Computed values

Q: What does HSE06 hybrid DFT give for neutral C in an interstitial position in tetragonal MnHf4 (I4/m) (25-atom cell, Hf-rich) (remark: doubtful: it includes the strain energy of another functional's geometry)?
A: The formation energy is -1.43 eV.

Q: What does r2SCAN meta-GGA give for a neutral Lu-site vacancy in monoclinic BiLuO4 (C2/c) (24-atom cell, from the pure elements)?
A: The formation energy is 15.21 eV.

Task: estimate the r2SCAN+SOC result for a neutral Ir-on-Al antisite in tetragonal Al2InIr3 (P4/mmm) (24-atom cell, from the pure elements).
Answer: formation energy 3.57 eV

Task: estimate the HSE06 hybrid DFT result for a neutral Ti vacancy in Na2TiGeO5 (P4/nmm) (36-atom cell, from the pure elements) (remark: doubtful: it includes the strain energy of another functional's geometry).
Answer: formation energy 17.27 eV

Q: What does LAK give for a neutral Ge vacancy (site 3 of 4) in SnSi7Ge8 (Amm2) (32-atom cell, from the pure elements) (remark: doubtful: it includes the strain energy of another functional's geometry)?
A: The formation energy is 2.70 eV.

Task: estimate the SevenNet-l3i5 (machine-learned potential) result for a neutral W-site vacancy (site 1 of 8) in trigonal W8NbTa3 (P3m1) (36-atom cell, from the pure elements).
Answer: formation energy 3.10 eV

Task: estimate the HSE06 hybrid DFT result for a neutral Au-site vacancy (next to 12 Au) in tetragonal CuAu4 (I4/mmm) (25-atom cell, Au-rich) (remark: doubtful: it includes the strain energy of another functional's geometry).
Answer: formation energy 0.53 eV

Q: What does DFT (PBEsol) give for a neutral Al vacancy (next to 2 As and 2 Sb) in In4Al4As3Sb5 (Cm) (32-atom cell, from the pure elements)?
A: The formation energy is 2.55 eV.

Task: estimate the optB88-vdW result for the neutral Te self-interstitial in CsCl-type barium telluride (32-atom cell, Ba-rich).
Answer: formation energy 4.02 eV

Q: What does HSE06 hybrid DFT give for a neutral Au interstitial in SrAu10Zn2 (P-1) (26-atom cell, from the pure elements) (remark: doubtful: it includes the strain energy of another functional's geometry)?
A: The formation energy is 1.42 eV.

Q: What does r2SCAN+D3(BJ)-ATM give for a neutral C-site vacancy (next to 2 Nb) in triclinic Nb2Y2C3 (P-1) (35-atom cell, from the pure elements) (remark: doubtful: it includes the strain energy of another functional's geometry)?
A: The formation energy is 1.99 eV.

Task: estimate the r2SCAN meta-GGA result for a neutral Si-site vacancy in cubic RuTaLiSi (F-43m) (32-atom cell, from the pure elements).
Answer: formation energy 5.08 eV

Task: estimate the DFT (PBEsol) result for a neutral Cd-on-Zn antisite (site 2 of 2) in monoclinic Zn2CdMg3Se6 (Cm) (36-atom cell, from the pure elements).
Answer: formation energy 0.13 eV

Q: What does r2SCAN meta-GGA give for a neutral Ge vacancy (site 6 of 6) in Ge6SSe3Te2 (P3m1) (36-atom cell, from the pure elements)?
A: The formation energy is 0.26 eV.

Task: estimate the SOGGA result for a neutral In interstitial in MgCdIn4O8 (R3m) (28-atom cell, from the pure elements) (remark: doubtful: it includes the strain energy of another functional's geometry).
Answer: formation energy 3.60 eV

Q: What does SCAN+rVV10 give for a neutral Pb-on-Se antisite (next to 6 Pb) in Pb4SnS3Se2 (Imm2) (30-atom cell, from the pure elements) (remark: doubtful: it includes the strain energy of another functional's geometry)?
A: The formation energy is 2.64 eV.